Compound & Symmetry & System & Theory & Remark & Result & experiment \\
\hline
clean Si0.75Ge0.25(001)-2×1 & - & band of the rock of GeH3 bonded to Si (mixed with the motion of the slab's own bonds; 2 modes per cell) at the reacting site after the step GeH4(g) → GeH3* + H* (at the two atoms of one dimer (bare Si and bare Si)), 2.4 nm² per periodic cell & r²SCAN+rVV10 & the product may have lower forms & band composition (share of the assigned motion) 71 % & - \\
amorphous InGaZnO4 of low density (5.24 g/cm³) & - & O atom (bonded to 1 Ga and 3 Zn; 2.88 Å from the defect) at an O vacancy holding two H (charge 0; as two H on metals; the missing O was bonded to 2 In and 2 Zn; nearest metals Zn at 2.1 Å, In at 2.2 Å, Zn at 2.6 Å, In at 3.2 Å and Ga at 3.4 Å) & r2SCAN & not checked against measurements; a learned potential made the glass; includes a lasting rearrangement of the glass; with the core hole its sign may differ & initial-state oxygen 1s core-electron binding energy minus its mean value in the film without defects 0.00 eV; initial-state contribution to the O 1s binding energy shift, referenced to the same atom with no defect present -0.01 eV & - \\
Cl in place of one Cu atom 2.1 Å below the Cu(111) surface & - & - & RPBE on rescaled rev-vdW-DF2 geometries & the same calculation in rev-vdW-DF2 missed its lab check on pure metals & substitutional formation energy E_f (μ_Cl from gaseous HCl minus 1/2 H₂, μ_Cu from bulk solid Cu) 2.51 eV; energy change on moving the impurity to this site from an equivalent site 4.1 Å below the surface -0.15 eV & - \\
hydroxylated MgO(111), with 13.1 bridging OH per nm², after adsorbing 4.4 HF per nm² & - & 0.92 nm² cell & r²SCAN+rVV10 & a rebuilt layer, which a real surface needn't reach & q_Mg from Bader analysis before modification, averaged over surface Mg that will bond to 1 added F 1.75 e; post-modification mean Bader charge of surface Mg bound to 1 added F 1.75 e; starting mean length of the surviving Mg–O back bonds at surface Mg to which 1 added F will be bonded 2.067 Å; final mean length of surviving Mg–O back bonds at surface Mg coordinated by 1 added F 2.063 Å & - \\
Mo(110) (clean surface) & - & reaction C6H17N2Si* + H2 → SiMe2(NMe2)2 + H* at a full inhibitor layer of bis(dimethylamino)dimethylsilane (bound by SiMe2(NMe2)2 → SiC6H17N2* + ½ H2; 2.0 per nm²), in-plane cell area 1.54 nm² & RPBE//r²SCAN+rVV10 & r2SCAN+rVV10 missed its lab check on layers' densities and losses; a barrierless path may exist; a higher saddle may lie on the way & apparent activation energy relative to the separated reactants 0.17 eV; largest barrier from a minimum on the path itself 0.92 eV & - \\
NbRh3 & Pm-3m & - & PBEsol & - & lattice constant a 3.846 Å & a = 3.865 Å (L1_2) \\
bare (110) face of RuAl & - & Cl atom (bonded to Si, and to Ru of the surface; one of 2 alike) of intact adsorbed SiCl4, adsorbed at a surface density of 1.00 × 10¹⁴ per cm² & RPBE ΔSCF on r²SCAN+rVV10 geometries & not checked against measurements; at best metastable, as a reacted form is lower & ΔBE(Cl 2p3/2) vs. Cl bonded to Si in SiCl₄(g) (adsorbate-free surface work function Φ added) -1.41 eV & - \\
amorphous In-Ga oxide (In:Ga = 1:1) & - & O atom (neighbours Ga at 1.85 Å (which has 4 O), Ga at 1.86 Å (3 O), In at 2.19 Å (5 O); 2.88 Å from the defect) at an O vacancy (charge +1; the missing O was bonded to 3 Ga; nearest metals Ga at 1.8 Å, Ga at 2.0 Å, Ga at 2.5 Å, In at 3.4 Å and Ga at 3.9 Å) & r2SCAN & not checked against measurements; a learned potential made the glass; it may ionize in a larger cell; this form is never the stable one in HSE06 & ¹⁷O a_iso -90.0 MHz; ¹⁷O hyperfine principal value (smallest in magnitude) -82.0 MHz; ¹⁷O hyperfine principal value (intermediate in magnitude) -82.0 MHz; principal ¹⁷O HFCC (largest in magnitude) -105 MHz & - \\
Ba-doped SrTiO₃ perovskite (1 Ba replacing Sr per 4 f.u.) & - & (111) epilayer, in-plane strain ε_∥ = 0%, space group Pm & HSE06 on r²SCAN+rVV10 geometries & not checked against measurements; for one orientation of the dopants & calculated energy band gap 3.51 eV & - \\
monoclinic (P21/c) HfO2 with Ti on 6.25% of the cation sites & - & clamped to the polar phase's (001) plane at -2% biaxial strain, in its own lowest orientation, one quasi-random Hf30Ti2O64 cell & PBEsol & not checked against measurements & relative energy with respect to the ferroelectric Pca2_1 film -56.5 meV per formula unit & - \\
Si & Fd-3m & Si knock-on, 144-atom cell, T = 0 K, struck atom bound to 4 Si atoms, initial momentum tilted about 3° from [111] and 3° from the direction of a bonding partner, Si atom 2.4 Å forward along the recoil axis at a lateral offset of 0.1 Å & r²SCAN molecular dynamics & not checked against measurements; may be too low, as the damage wasn't relaxed & TDE for any surviving defect 12.5 eV; threshold displacement energy for Frenkel pair formation (not necessarily involving the struck atom) 12.5 eV & - \\
t-phase Hf₀.₅Zr₀.₅O₂ (P42/nmc) with 6.25% Al (cation-site basis) and 1.56% compensating O vacancies (O-site basis) & - & in-plane lattice fixed to the polar phase's (001) plane at 0% biaxial strain, most stable orientation of this phase, one Hf₁₅Zr₁₅Al₂O₆₃ special quasirandom structure & LDA & not checked against measurements; the tetragonal cell is distorted, and is tetragonal only on average & pseudocubic short-axis length 4.977 Å; intermediate edge length of the pseudocubic cell 5.006 Å; maximum pseudocubic lattice parameter 5.179 Å & - \\